monoclinic AgAuPt2 (#10) ((001) in-plane biaxial strain of +2%) was studied in PET-MAD-S 1.6 (machine-learned potential), where its total energy per atom referenced to zero strain equals 11.38 meV per atom and its mean in-plane stress σ_∥ (positive = tensile) equals 5.148 GPa.
Within EAM (force field), L12 ZrPt3 (Pm-3m) (+1.5% biaxial strain in the (001) plane, other dimensions held) is found to have a total energy per atom referenced to zero strain of 6.434 meV per atom and a mean in-plane stress σ_∥ (positive = tensile) of 3.789 GPa.
Within PBEsol, Si5C3 (I-42m) (-1.5% uniaxial strain along [001]) is found to have a total energy per atom referenced to zero strain of 1.941 meV per atom and a uniaxial stress σ (positive in tension) of -3.204 GPa.
CdHg3Te4 (Amm2) (+5.4% shear strain between [001] and [100]) was studied in SG4, where its total energy per atom referenced to zero strain equals 6.004 meV per atom and its shear component of the stress tensor equals 1.056 GPa.